Crystal & Space group & Theory & Remark & Result & experimental value \\
\hline
Ag(001) on HfO2(210) (polar orthorhombic hafnia structure) & - & r2SCAN+rVV10 & - & interface distance d$_{int}$ 1.95 Å & - \\
vertical HfNI/Mo$_x$W$_{1-x}$S$_2$ (x = 0.75) heterostructure of monolayers & - & r2SCAN+rVV10 & - & binding energy per unit area 16.9 meV Å⁻²; vertical distance between the layers 3.57 Å; interface dipole energy -0.115 eV & - \\
Fm-3m GeTe(110) on Pbam Ca2SnO4(010) & - & r2SCAN+rVV10 & - & work of separation 1.05 J/m2; shortest distance across the interface 1.97 Å; interface dipole potential 2.97 eV & - \\
Y$_3$Ge$_5$ contact on SiGe(001) & - & r2SCAN with HSE06 band edges & - & n-type barrier height 0.300 eV; p-type barrier height 0.734 eV & - \\
α-Ta(100)/monoclinic HfZrO$_4$(001) [ferroelectric hafnia (100)] interface & - & r2SCAN+rVV10 with HSE06 band edges & this method failed a lab check: a barrier's change between two metals on one substrate & n-type barrier height 1.23 eV; p-type barrier height 4.49 eV & - \\
P63/mmc BaNiO3(10-10) on R-3m Ba3P2O8(0001) & - & r2SCAN+rVV10 with HSE06 band edges & - & valence band offset ΔE$_v$ (positive if lower in Ba$_3$P$_2$O$_8$) 0.134 eV; conduction band offset ΔE$_c$ (positive if lower in Ba$_3$P$_2$O$_8$) -3.73 eV & - \\
In4BiAs3 & P-43m & r²SCAN & - & adhesion energy per unit area on MgO(001) from r2SCAN DFT 0.12 J/m2; W$_{adh}$/(2γ_film) on MgO(001) calculated with r²SCAN 0.13 & - \\
ordered Hf$_{0.5}$Zr$_{0.5}$N & P4/mmm, no. 123 & GGA-PBEsol & - & net magnetic moment μ 0.00 μB per atom & - \\
face-centered cubic Rh(100)/trigonal BaMg$_2$As$_2$(0001) interface, coincidence cell 2 & - & r2SCAN+rVV10 with HSE06 band edges & this method failed a lab check: a barrier's change between two metals on one substrate & n-type barrier height 0.0960 eV; p-type barrier height 1.48 eV & - \\
Ni$_2$Si & Pnma, no. 62 & r²SCAN & - & E$_f$ -0.53 eV/atom & formation enthalpy -132 kJ/mol (anti-PbCl2 type, low-temperature form, 298 K) \\
P63/mmc Ti3AlC2(0001) on P4/mbm Nb3B2(100) & - & r2SCAN+rVV10 & - & work of separation 4.10 J/m2; shortest distance across the interface 2.17 Å; contact potential 0.959 eV & - \\
Al$_x$Ga$_{1-x}$N (x = 0.8125)–AlN heterointerface, strained to AlN (0001) & - & HSE06+SOC & - & conduction band offset ΔE$_c$ (positive if lower in Al$_{0.8125}$Ga$_{0.1875}$N) 0.368 eV; computed E$_g$(Al$_{0.8125}$Ga$_{0.1875}$N) 5.18 eV; computed E$_g$(AlN) 5.64 eV & - \\